Calculated properties

Crystal & Space group & Method & Net magnetic moment [μB per atom] \\
\hline
trigonal LiPdRhF6 & No. 163 & r2SCAN meta-GGA & 0.00 \\
cubic Sr2TcH6 & No. 225 & r2SCAN meta-GGA & 0.11 \\